Ag3Cd2BiO6 [C2/m], (010) slab, 10.1-Å-thick slab by v2-sregTM → E_vac − E_VBM 5.11 eV
SrTiSn3 [P6_3/mmc], (11-20) slab, 3.5-Å-thick slab by vdW-DF-cx (remark: doubtful: it includes the strain energy of another functional's geometry) → surface energy per unit area 1.26 J m-2
Ti8PdSi2Sb4 [C2], neutral Si_i, supercell of 30 atoms by HISS → density of states within about 0.4 eV of the Fermi energy 0.450 states/eV per atom
InGa3TeSe3 [P3m1], Bi_Te, 1 of 4 replaced by r2SCAN+rVV10 (remark: doubtful: it includes the strain energy of another functional's geometry) → substitution energy E_sub 1.49 eV
PtAu3 [P4/mmm], (110) surface, 8.1 Å film by r²SCAN → density of states within about 0.2 eV of the Fermi energy 0.390 states/eV per atom
SrRh2As2 [I4/mmm], (101) surface, 15.2 Å film by HSE (remark: doubtful: it includes the strain energy of another functional's geometry) → surface energy per unit area 0.77 J m-2
NiAg11Sn4 [Pmm2], Bi_Sn (site 1 of 4), 1 of 8 replaced by GGA-PBEsol → density of states within about 0.4 eV of the Fermi energy 0.327 states/eV per atom
Zr2NiS4 [Cm], (010) slab, 7.3-Å-thick slab by HSE → E_vac − E_VBM 5.31 eV